Compound & Case & Theory & C-O-Si angle [°] \\
\hline
beta-Si3N4 & pair made of the O interstitial and C replacing N, charge +1, Cs symmetry, atom: the defect's O, with 1 C and 1 Si as neighbours & r²SCAN & 151 \\